* Si0.5Ge0.5(100)-(2×1) with one H on each dimer atom, then O added at 3.3 per nm², recoil ejection of SiO from the surface, kick along the outward normal to the group SiO as a whole with ligands that it shared with its neighbours, which has 3 Si-Ge and 1 O-Si bonds to the surface and whose Si lies 3.54 Å below the highest atom, 1.22 nm² cell at 0 K, one trajectory after a recoil of 14.81 eV: r2SCAN molecular dynamics largest displacement in the slab (as the SiO comes clear) 1.76 Å